DFT results

formula & space group & case & method & remark & result & experimental value \\
\hline
magnesium nitride & P63/mmc & -1.5% biaxial strain in the (0001) plane & SG4 & - & elastic strain energy 5.330 meV atom⁻¹; mean in-plane stress (negative in compression) -4.587 GPa & - \\
Ba4Tl3InBi4 & Cm & - & PBEsol & - & calculated bandgap energy 0.63 eV & - \\
PbPO2Br & I4mm & - & TASK & - & electron effective mass 0.77 m_0 & - \\
L10 TiIr & - & - & r2SCAN & - & calculated bandgap energy 0.00 eV & TiIr (phase not stated): band gap = 0 eV (a metal, no gap) \\
MgGa2SnN4 & I-42m & - & HSE06 & without LO-TO splitting & maximum zone-center phonon frequency (no LO-TO splitting) 686 cm-1 & - \\
kesterite CZTSe & - & -1% biaxial strain in the (001) plane & r2SCAN & - & out-of-plane strain ε⊥ for the (001) orientation 1.214 % & - \\
ordered Sr0.5Ca0.5S3 & P-4 & - & PBEsol & - & longitudinal sound speed in the polycrystalline material 5.173 km/s; transverse elastic wave velocity in the polycrystal 3.003 km/s; elastic Debye temperature θD 363.8 K & - \\
ilmenite-type ZnMnO3 & - & - & r2SCAN & - & maximum spin magnetic moment on a single atom 2.654 μB & - \\
Ir4Cu3 & R3 & at 20 GPa & SCAN+rVV10 & - & volume 12.0 Å^3/atom & - \\
Ta2AsPO10 & P-4m2 & - & r2SCAN & - & ⟨ε∞⟩ 3.846; direction-averaged n(0) 1.961; birefringence n∥ − n⊥ relative to the optic axis 0.048 & - \\
HP3-silicon disulfide & - & - & B3LYP & - & calculated direct gap Eg,dir 4.826 eV & - \\
TaNb2C2 & C2/m & - & PBEsol & - & DOS within ~0.4 eV of EF 0.399 states/eV per atom & - \\
TiVRhGa & F-43m & - & PBEsol & - & magnetic moment per atom 0.74 μ_B/atom & - \\
Hf2ZrAl3 & Cmmm & - & HISS & - & volume 18.8 Å^3/atom & - \\
PtPdAgZn & Pmmm & - & r2SCAN & - & enthalpy of formation -0.29 eV/atom & - \\
InAl2P2Sb & Imm2 & - & PBEsol & - & lowest optical phonon frequency at Γ (imaginary shown as negative) 56.73 cm-1; lattice thermal conductivity (κxx + κyy + κzz)/3 at 300 K 19.12 W/(m·K); average lattice thermal conductivity of the isotopically pure crystal at 300 K 19.22 W/(m·K) & - \\